compound, system, method, result
the second transition state in the aqueous oxidation of the Ge-Si bond of GeH(SiH3)2-SiH3 (a cluster model of SiGe) by H2O2 with HF, "3 further explicit waters, etchant at 1 mol/L, its parts already together, multistep oxidation; at this point: Ge-O forms, Ge-Si breaks, O-O breaks and 2 H transfers", B3LYP-D4/C-PCM, Ge-Si distance (bond to the leaving group) 2.511 Å; magnitude of the imaginary frequency 517 cm-1; Ge-O distance (forming bond) 2.655 Å; angle between the forming bond and the bond to the leaving group 41 degrees
silyl-transfer reaction GeH4 + SiH2Cl2 → GeH3SiHCl2 + H2 in the gas phase, -, ωB97X-D3(BJ), Ge-Si distance (new bond in the first product) 2.36 Å; Ge-Si Mayer bond order (new bond in the first product) 0.96; Hirshfeld charge on the Ge in the first product 0.18 e; H-H distance (new bond in the second product) 0.76 Å; H-H Mayer bond order (new bond in the second product) 1.00
the second transition state in the aqueous cleavage of the Ge-Si bond of Ge(SiH3)2(OH)-SiH3 (a cluster model of SiGe) by HF2⁻ with NH4⁺, "3 further explicit waters, etchant at 1 mol/L, its parts already together, direct path with no adduct; at this point: 2 H transfers", B3LYP-D4/C-PCM, Ge-Si distance (bond to the leaving group) 3.972 Å; magnitude of the imaginary frequency 1038 cm-1
first transition state in the aqueous oxidation of the Ge-Si bond of Ge(SiH3)(OH)2-SiH3 (a cluster model of SiGe) by H2O2, "6 further explicit waters, etchant at 1 mol/L, multistep oxidation; at this point: Si-O forms and 2 H transfers", B3LYP-D4/C-PCM, Ge-Si distance (bond to the leaving group) 2.415 Å; magnitude of the imaginary frequency 634 cm-1